Simulation summary

| formula | symmetry | theory | result |
|---|---|---|---|
| Sc<sub>2</sub>Fe<sub>2</sub>C<sub>3</sub> | C2/m, #12 | r²SCAN | Sc 3d PDOS at E<sub>F</sub> (states/eV/Sc atom) 0.20; Fe 3d PDOS at E<sub>F</sub> (states/eV/Fe atom) 0.45; C 2p PDOS at E<sub>F</sub> (states/eV/C atom) 0.10 |
| BaAg<sub>4</sub>As<sub>3</sub> | P4/mmm, #123 | r²SCAN | Ba 5d PDOS at E<sub>F</sub> (states/eV/Ba atom) 0.13; Ag 4d PDOS at E<sub>F</sub> (states/eV/Ag atom) 0.093; As 4s PDOS at E<sub>F</sub> (states/eV/As atom) 0.020; As 4p PDOS at E<sub>F</sub> (states/eV/As atom) 0.49 |
| TbRhSi<sub>3</sub> | I4mm, #107 | r²SCAN | Tb 5d PDOS at E<sub>F</sub> (states/eV/Tb atom) 0.29; Rh 4d PDOS at E<sub>F</sub> (states/eV/Rh atom) 0.26; Si 3p PDOS at E<sub>F</sub> (states/eV/Si atom) 0.21 |
| ScTi<sub>5</sub>Ru<sub>6</sub> | Immm, #71 | r²SCAN | Sc 3d PDOS at E<sub>F</sub> (states/eV/Sc atom) 0.12; Ti 3d PDOS at E<sub>F</sub> (states/eV/Ti atom) 0.23; Ru 4d PDOS at E<sub>F</sub> (states/eV/Ru atom) 0.11 |
| Sc<sub>4</sub>PS<sub>4</sub> | I4/m, #87 | r²SCAN | Sc 3d PDOS at E<sub>F</sub> (states/eV/Sc atom) 0.52; P 3p PDOS at E<sub>F</sub> (states/eV/P atom) 0.071; S 3p PDOS at E<sub>F</sub> (states/eV/S atom) 0.044 |
| LaNi<sub>2</sub>Al | P6<sub>3</sub>/mmc, #194 | r²SCAN | La 5d PDOS at E<sub>F</sub> (states/eV/La atom) 0.74; La 4f PDOS at E<sub>F</sub> (states/eV/La atom) 0.094; Ni 3d PDOS at E<sub>F</sub> (states/eV/Ni atom) 0.47; Al 3p PDOS at E<sub>F</sub> (states/eV/Al atom) 0.59 |
| Ir5B4 | P63/mmc | r²SCAN | Ir 5d PDOS at E<sub>F</sub> (states/eV/Ir atom) 0.44; B 2p PDOS at E<sub>F</sub> (states/eV/B atom) 0.099 |
| La<sub>2</sub>ScMg<sub>5</sub> | I4/mmm, #139 | r²SCAN | La 5d PDOS at E<sub>F</sub> (states/eV/La atom) 1.37; La 4f PDOS at E<sub>F</sub> (states/eV/La atom) 0.13; Sc 3d PDOS at E<sub>F</sub> (states/eV/Sc atom) 1.69 |
| Ba<sub>5</sub>Sr<sub>5</sub>Mg<sub>2</sub> | C2/m, #12 | r²SCAN | Ba 5d PDOS at E<sub>F</sub> (states/eV/Ba atom) 1.27; Sr 4d PDOS at E<sub>F</sub> (states/eV/Sr atom) 0.88 |
| Y4Ag2GaAl | R-3m | r²SCAN | Y 4d PDOS at E<sub>F</sub> (states/eV/Y atom) 0.94; Ag 4d PDOS at E<sub>F</sub> (states/eV/Ag atom) 0.071; Ga 4s PDOS at E<sub>F</sub> (states/eV/Ga atom) 0.012; Ga 4p PDOS at E<sub>F</sub> (states/eV/Ga atom) 0.16; Al 3p PDOS at E<sub>F</sub> (states/eV/Al atom) 0.12 |
| VRhSi | Pnma | r²SCAN | V 3d PDOS at E<sub>F</sub> (states/eV/V atom) 1.39; Rh 4d PDOS at E<sub>F</sub> (states/eV/Rh atom) 0.43; Si 3p PDOS at E<sub>F</sub> (states/eV/Si atom) 0.20 |
| L21 HfMnRh<sub>2</sub> | - | r²SCAN | Hf 5d PDOS at E<sub>F</sub> (states/eV/Hf atom) 0.33; Mn 3d PDOS at E<sub>F</sub> (states/eV/Mn atom) 0.091; Rh 4d PDOS at E<sub>F</sub> (states/eV/Rh atom) 0.20 |
| Zr<sub>3</sub>Pd<sub>7</sub> | C2/m, #12 | r²SCAN | Zr 4d PDOS at E<sub>F</sub> (states/eV/Zr atom) 0.98; Pd 4d PDOS at E<sub>F</sub> (states/eV/Pd atom) 0.19 |
| Y<sub>2</sub>Cu<sub>3</sub>AuGa<sub>4</sub> | P-4m2, #115 | r²SCAN | Y 4d PDOS at E<sub>F</sub> (states/eV/Y atom) 0.81; Cu 3d PDOS at E<sub>F</sub> (states/eV/Cu atom) 0.13; Au 5d PDOS at E<sub>F</sub> (states/eV/Au atom) 0.13; Ga 4s PDOS at E<sub>F</sub> (states/eV/Ga atom) 0.046; Ga 4p PDOS at E<sub>F</sub> (states/eV/Ga atom) 0.41 |
| HgCdTeS | R3m, #160 | r2SCAN+rVV10 | Hg 5d PDOS at E<sub>F</sub> (states/eV/Hg atom) 0.002; Cd 4d PDOS at E<sub>F</sub> (states/eV/Cd atom) 0.00; Te 5s PDOS at E<sub>F</sub> (states/eV/Te atom) 0.00; Te 5p PDOS at E<sub>F</sub> (states/eV/Te atom) 0.020; S 3p PDOS at E<sub>F</sub> (states/eV/S atom) 0.001 |
| τ-Ni<sub>21</sub>B<sub>6</sub>Sb<sub>2</sub> | - | r²SCAN | Ni 3d PDOS at E<sub>F</sub> (states/eV/Ni atom) 0.69; B 2p PDOS at E<sub>F</sub> (states/eV/B atom) 0.20; Sb 5s PDOS at E<sub>F</sub> (states/eV/Sb atom) 0.14; Sb 5p PDOS at E<sub>F</sub> (states/eV/Sb atom) 0.24 |
| La<sub>2</sub>MnPt<sub>4</sub>Ga<sub>3</sub> | P-4m2, #115 | r²SCAN | La 5d PDOS at E<sub>F</sub> (states/eV/La atom) 0.88; La 4f PDOS at E<sub>F</sub> (states/eV/La atom) 0.10; Mn 3d PDOS at E<sub>F</sub> (states/eV/Mn atom) 0.47; Pt 5d PDOS at E<sub>F</sub> (states/eV/Pt atom) 0.39; Ga 4s PDOS at E<sub>F</sub> (states/eV/Ga atom) 0.058; Ga 4p PDOS at E<sub>F</sub> (states/eV/Ga atom) 0.46 |
| La8IrPt2 | C2/m | r²SCAN | La 5d PDOS at E<sub>F</sub> (states/eV/La atom) 0.92; La 4f PDOS at E<sub>F</sub> (states/eV/La atom) 0.096; Ir 5d PDOS at E<sub>F</sub> (states/eV/Ir atom) 0.14; Pt 5d PDOS at E<sub>F</sub> (states/eV/Pt atom) 0.11 |
| Y6Si2AsS3 | C2/m | r²SCAN | Y 4d PDOS at E<sub>F</sub> (states/eV/Y atom) 0.26; Si 3p PDOS at E<sub>F</sub> (states/eV/Si atom) 0.12; As 4s PDOS at E<sub>F</sub> (states/eV/As atom) 0.001; As 4p PDOS at E<sub>F</sub> (states/eV/As atom) 0.055; S 3p PDOS at E<sub>F</sub> (states/eV/S atom) 0.040 |
| CrFe<sub>5</sub> | C2/m, #12 | r²SCAN | Cr 3d PDOS at E<sub>F</sub> (states/eV/Cr atom) 0.70; Fe 3d PDOS at E<sub>F</sub> (states/eV/Fe atom) 0.41 |
| HfZrCTe | P63mc | r²SCAN | Hf 5d PDOS at E<sub>F</sub> (states/eV/Hf atom) 0.29; Zr 4d PDOS at E<sub>F</sub> (states/eV/Zr atom) 0.36; C 2p PDOS at E<sub>F</sub> (states/eV/C atom) 0.039; Te 5s PDOS at E<sub>F</sub> (states/eV/Te atom) 0.006; Te 5p PDOS at E<sub>F</sub> (states/eV/Te atom) 0.044 |
| Mn<sub>3</sub>Rh<sub>4</sub>Sn | I4/mmm, #139 | r²SCAN | Mn 3d PDOS at E<sub>F</sub> (states/eV/Mn atom) 0.43; Rh 4d PDOS at E<sub>F</sub> (states/eV/Rh atom) 0.47; Sn 5s PDOS at E<sub>F</sub> (states/eV/Sn atom) 0.025; Sn 5p PDOS at E<sub>F</sub> (states/eV/Sn atom) 0.15 |
| HfMn10Si2 | Cmcm | r²SCAN | Hf 5d PDOS at E<sub>F</sub> (states/eV/Hf atom) 0.64; Mn 3d PDOS at E<sub>F</sub> (states/eV/Mn atom) 0.57; Si 3p PDOS at E<sub>F</sub> (states/eV/Si atom) 0.18 |
| V<sub>4</sub>CN | P2<sub>1</sub>/c, #14 | r²SCAN | V 3d PDOS at E<sub>F</sub> (states/eV/V atom) 0.76; C 2p PDOS at E<sub>F</sub> (states/eV/C atom) 0.035; N 2p PDOS at E<sub>F</sub> (states/eV/N atom) 0.033 |
| VAl | Pmma, #51 | r²SCAN | V 3d PDOS at E<sub>F</sub> (states/eV/V atom) 0.94; Al 3p PDOS at E<sub>F</sub> (states/eV/Al atom) 0.17 |
| Dy<sub>3</sub>Se<sub>4</sub> | I-43d, #220 | r²SCAN | Dy 5d PDOS at E<sub>F</sub> (states/eV/Dy atom) 1.24; Se 4p PDOS at E<sub>F</sub> (states/eV/Se atom) 0.099 |
| TiTaNb6 | Amm2 | r²SCAN | Ti 3d PDOS at E<sub>F</sub> (states/eV/Ti atom) 1.71; Ta 5d PDOS at E<sub>F</sub> (states/eV/Ta atom) 1.03; Nb 4d PDOS at E<sub>F</sub> (states/eV/Nb atom) 1.11 |
| Hf<sub>3</sub>TaV<sub>8</sub> | P3m1, #156 | r²SCAN | Hf 5d PDOS at E<sub>F</sub> (states/eV/Hf atom) 1.09; Ta 5d PDOS at E<sub>F</sub> (states/eV/Ta atom) 0.73; V 3d PDOS at E<sub>F</sub> (states/eV/V atom) 1.10 |
| Ca<sub>2</sub>YSnN | P4/mmm, #123 | r²SCAN | Ca 3d PDOS at E<sub>F</sub> (states/eV/Ca atom) 0.018; Y 4d PDOS at E<sub>F</sub> (states/eV/Y atom) 0.057; Sn 5s PDOS at E<sub>F</sub> (states/eV/Sn atom) 0.001; Sn 5p PDOS at E<sub>F</sub> (states/eV/Sn atom) 0.056; N 2p PDOS at E<sub>F</sub> (states/eV/N atom) 0.007 |
| La2CoO5 | Pnma | r2SCAN+U | La 5d PDOS at E<sub>F</sub> (states/eV/La atom) 0.017; La 4f PDOS at E<sub>F</sub> (states/eV/La atom) 0.015; Co 3d PDOS at E<sub>F</sub> (states/eV/Co atom) 0.31; O 2p PDOS at E<sub>F</sub> (states/eV/O atom) 0.27 |
| La<sub>2</sub>YPd<sub>2</sub> | P4/mbm, #127 | r²SCAN | La 5d PDOS at E<sub>F</sub> (states/eV/La atom) 1.29; La 4f PDOS at E<sub>F</sub> (states/eV/La atom) 0.12; Y 4d PDOS at E<sub>F</sub> (states/eV/Y atom) 1.14; Pd 4d PDOS at E<sub>F</sub> (states/eV/Pd atom) 0.12 |
| LaAuZn<sub>2</sub> | F-43m, #216 | r²SCAN | La 5d PDOS at E<sub>F</sub> (states/eV/La atom) 0.85; La 4f PDOS at E<sub>F</sub> (states/eV/La atom) 0.087; Au 5d PDOS at E<sub>F</sub> (states/eV/Au atom) 0.057; Zn 3d PDOS at E<sub>F</sub> (states/eV/Zn atom) 0.006 |